| Crystal | System | Functional | Remark | Result |
|---|---|---|---|---|
| bare Co(0001) substrate | ordered monolayer of the phosphonic acid C12H24F3O3P (R-PO(OH)2 → RPO3H* + ½ H2, R = 12,12,12-trifluorododecyl), molecular coverage 3.17 nm⁻², 1 per periodic cell | BEEF-vdW on rev-vdW-DF2 geometries | not checked against measurements | reaction energy per molecule (from the uncoated surface and the gas, negative if favourable) -1.68 eV; work function of the uncoated surface 5.13 eV |
| bare Ag(111) substrate | ordered monolayer of the phosphonic acid C2H7O3P (R-PO(OH)2 → RPO3H* + ½ H2, R = ethyl), molecular coverage 3.97 nm⁻², 2 per periodic cell | r2SCAN+rVV10 on rev-vdW-DF2 geometries | not checked against measurements | reaction energy per molecule (from the uncoated surface and the gas, negative if favourable) -1.52 eV; work function of the uncoated surface 4.55 eV |
| bare Nb(110) substrate | ordered monolayer of the carboxylic acid C7H6O2 (R-COOH → RCOO* + ½ H2, R = phenyl), molecular coverage 4.34 nm⁻², 2 per periodic cell | BEEF-vdW on rev-vdW-DF2 geometries | not checked against measurements; a carboxylate has bent over, and binds through its carbon too | reaction energy per molecule (from the uncoated surface and the gas, negative if favourable) -2.79 eV |
| bare tetragonal SrTiO3(001), TiO2-ended | ordered monolayer of C6H6O (R-OH → RO* + H*, R = phenyl, H* on a surface anion), molecular coverage 2.2 nm⁻², 2 per periodic cell | BEEF-vdW on rev-vdW-DF2 geometries | not checked against measurements | reaction energy per molecule (from the uncoated surface and the gas, negative if favourable) -1.53 eV |
| bare W(110) substrate | ordered monolayer of the alcohol C10H5F17O (R-OH → RO* + ½ H2, R = 1H,1H,2H,2H-perfluorodecyl), molecular coverage 2.36 nm⁻², 1 per periodic cell | optB88-vdW on rev-vdW-DF2 geometries | not checked against measurements | reaction energy per molecule (from the uncoated surface and the gas, negative if favourable) -2.73 eV |
| adsorbate-free monoclinic ZrO₂(-111) surface | ordered monolayer of the phosphonic acid C7H9O3P (R-PO(OH)2 → RPO3H* + H*, R = benzyl, H* on a surface anion), molecular coverage 2.25 nm⁻², 1 per periodic cell | r2SCAN+rVV10 on rev-vdW-DF2 geometries | not checked against measurements; protons moved, so the layer isn't quite the equation's product | reaction energy per molecule (from the uncoated surface and the gas, negative if favourable) -4.28 eV |
| bare (1-102) surface of α-Al₂O₃ | ordered monolayer of the phosphonic acid C12H27O3P (R-PO(OH)2 → RPO3H* + H*, R = dodecyl, H* on a surface anion), molecular coverage 4.11 nm⁻², 1 per periodic cell | optB88-vdW on rev-vdW-DF2 geometries | not checked against measurements | reaction energy per molecule (from the uncoated surface and the gas, negative if favourable) -5.49 eV |
| bare GaN(10-10) | ordered monolayer of the carboxylic acid C7H6O2 (R-COOH → RCOO* + H*, R = phenyl, H* on a surface anion), 3.04 molecules per nm², 1 per cell | r2SCAN+rVV10 on rev-vdW-DF2 geometries | not checked against measurements | reaction energy per molecule (from the uncoated surface and the gas, negative if favourable) -4.04 eV |
| bare Cu(100) | ordered monolayer of the phosphonic acid C11H26NO3P (R-PO(OH)2 → RPO3H* + ½ H2, R = 11-aminoundecyl), 3.94 molecules per nm², 1 per cell | optB88-vdW on rev-vdW-DF2 geometries | not checked against measurements | reaction energy per molecule (from the uncoated surface and the gas, negative if favourable) -3.09 eV |
| bare wurtzite ZnO(10-10) | ordered monolayer of the carboxylic acid C5H10O2 (R-COOH → RCOO* + H*, R = butyl, H* on a surface anion), molecular coverage 3.98 nm⁻², 2 per periodic cell | BEEF-vdW on rev-vdW-DF2 geometries | not checked against measurements | reaction energy per molecule (from the uncoated surface and the gas, negative if favourable) -2.12 eV |
| bare β-Ga2O3(010) | ordered monolayer of the alcohol C10H5F17O (R-OH → RO* + H*, R = 1H,1H,2H,2H-perfluorodecyl, H* on a surface anion), 1.46 molecules per nm², 1 per cell | BEEF-vdW on rev-vdW-DF2 geometries | not checked against measurements; the uncoated surface has a lower, rebuilt form; includes a rearrangement of the surface | reaction energy per molecule (from the uncoated surface and the gas, negative if favourable) -3.04 eV |
| bare Au(111) substrate | ordered monolayer of the carboxylic acid C12H22O2 (R-COOH → RCOO* + ½ H2, R = undec-10-enyl), molecular coverage 3.92 nm⁻², 2 per periodic cell | r2SCAN+rVV10 on rev-vdW-DF2 geometries | not checked against measurements; without the herringbone reconstruction | reaction energy per molecule (from the uncoated surface and the gas, negative if favourable) -0.61 eV; work function of the uncoated surface 5.30 eV |
| bare TiN(100) | ordered monolayer of the thiol C11H22S (R-SH → RS* + ½ H2, R = undec-10-enyl), 4.48 molecules per nm², 2 per cell | r2SCAN+rVV10 on rev-vdW-DF2 geometries | not checked against measurements | reaction energy per molecule (from the uncoated surface and the gas, negative if favourable) -2.15 eV; work function of the uncoated surface 2.78 eV |
| adsorbate-free W₂N(001) (tetragonal, β-Mo₂N prototype) | ordered monolayer of the amine C12H27N (R-NH2 → RNH2*, R = dodecyl), molecular coverage 3.64 nm⁻², 2 per periodic cell | optB88-vdW on rev-vdW-DF2 geometries | not checked against measurements; the uncoated surface has a lower, rebuilt form | reaction energy per molecule (from the uncoated surface and the gas, negative if favourable) -2.72 eV |
| bare Pd(111) | ordered monolayer of the amine C10H6F17N (R-NH2 → RNH2*, R = 1H,1H,2H,2H-perfluorodecyl), 3.05 molecules per nm², 1 per cell | rev-vdW-DF2 | not checked against measurements; r2SCAN+rVV10's magnetism here may be an artefact | reaction energy per molecule (from the uncoated surface and the gas, negative if favourable) -1.63 eV; reaction energy per area (from the uncoated surface and the gas, negative if favourable) -5.0 eV/nm²; work function of the uncoated surface 5.57 eV |
| bare CoSi2(111), ending in a Si-Co-Si trilayer | ordered monolayer of the phosphonic acid C4H11O3P (R-PO(OH)2 → RPO3H* + ½ H2, R = butyl), molecular coverage 3.28 nm⁻², 2 per periodic cell | r2SCAN+rVV10 on rev-vdW-DF2 geometries | not checked against measurements; a proton has passed between the heads, so the equation gives their average form; includes a rearrangement of the surface | reaction energy per molecule (from the uncoated surface and the gas, negative if favourable) -2.61 eV |